Computed values

| Compound | Space group | Case | Theory | Remark | Result | observed |
|---|---|---|---|---|---|---|
| SrScCu10 | P6/mmm | at 4 GPa | PBE | - | computed bandgap 0.00 eV | - |
| In2Ni3S2 shandite | - | +3% uniaxial deformation along [0001], cell otherwise fixed | PET-MAD-S 1.6 (machine-learned potential) | - | E(ε) − E(0) 5.904 meV/atom; σ (uniaxial, tension positive) 3.705 GPa | - |
| lanthanum yttrium lutetium oxide (La2YLuO6) | P3m1 | [0001] axis strained uniaxially by +1% | PBE | - | E(ε) − E(0) 0.394 meV/atom; σ (uniaxial, tension positive) 1.039 GPa | - |
| zinc-blende boron nitride | - | [111] axis strained uniaxially by -1.5% | PBEsol | - | minimum optical phonon frequency ω_min at the Γ point (imaginary modes negative) 1054 cm⁻¹ | - |
| BST50 | P4/mmm | - | vdW-DF-cx | - | computed bandgap 1.78 eV | Ba0.5Sr0.5TiO3 (alloy, Pm-3m): optical gap = 3.05 eV (film, spin-coated at 5500 rpm on Si(100), annealed 850 C, reflectance Tauc plot) |
| SnCO4 | I-4 | +1.2% biaxial strain in the (001) plane | GW (G₀W₀@PBE) | - | computed bandgap 4.62 eV | - |
| calcium lead fluoride (CaPbF4) | R-3m | biaxial ε∥ = +2%, (0001) plane | HSE06@PBE | - | computed min. direct gap 6.256 eV | - |
| TiAl3 | I4/mmm | on the lattice of VAl3 | PET-MAD-S 1.6 (machine-learned potential) | without LO-TO splitting | highest Γ-point phonon frequency 398 cm⁻¹ | - |
| Fe3Pt3Pd2Ni4 intermetallic | Pmm2 | applied [010]–[100] shear of +2.25% | EAM (force field) | - | E(ε) − E(0) 1.492 meV/atom; τ 1.694 GPa | - |
| BaHfO6SrTi | Pmmm | - | PBE | - | computed min. direct gap 2.439 eV | - |
| Ta4OsFe2Ir intermetallic | R-3m | [0001] axis strained uniaxially by -2.4% | PBE | - | net magnetic moment μ 0.45 μB/atom | - |
| titanium molybdenum telluride (TiMo3Te8) | P-6m2 | - | vdW-DF-cx | - | N(E) within ~0.4 eV of EF 0.289 states/eV per atom | - |
| PbGeSi4N8 | R3m | - | PBE | - | computed min. direct gap 0.984 eV | - |
| iron rhodium germanide (FeRh4Ge3) | Pbam | - | PBE | - | cell length a 5.579 Å; b-axis lattice constant 10.30 Å; c-axis lattice parameter 3.955 Å | - |
| Al3AsP2 | Imm2 | [001] axis strained uniaxially by -0.75% | PBEsol | - | cell length a 3.928 Å; b-axis lattice constant 11.78 Å; c-axis lattice parameter 5.496 Å; calculated density 2.844 g/cc; average nearest-neighbour interatomic distance 2.380 Å; shortest P–neighbor distance in the first coordination shell 2.368 Å | - |
| cesium iron oxide (Cs2Fe2O3) | I213 | - | PBE+U | - | atomic volume 25.1 Å³/atom | - |